{"compound": "ordered Mg0.8Cd0.2O", "space_group": "I4/m, no. 87", "system": "(0 0 1) facet, sites: 1", "method": "the study of adsorption in the RPA (on RPBE's orbitals and r2SCAN's structures)", "hydrogen adsorption energy in the random phase approximation [eV]": 1.15}
{"compound": "Ti2BO", "space_group": "Cmcm, no. 63", "system": "(0 1 0) facet, sites: 1", "method": "RPA, on RPBE's structures", "hydrogen adsorption energy in the random phase approximation [eV]": 0.10}
{"compound": "Ca2PdAu", "space_group": "Fm-3m, no. 225", "system": "(1 1 0) facet, sites: 2", "method": "RPA, on RPBE's structures", "remark": "relaxed again to a volume 8% larger than its try's", "hydrogen adsorption energy in the random phase approximation [eV]": -0.27, "adsorption energy of CO in the random phase approximation [eV]": -0.34, "E_ads(H) − E_ads(CO) (RPA) [eV]": 0.08}
{"compound": "B2 RhGa", "system": "(1 1 0) facet, sites: 2", "method": "RPA, on RPBE's structures", "hydrogen adsorption energy in the random phase approximation [eV]": -0.19}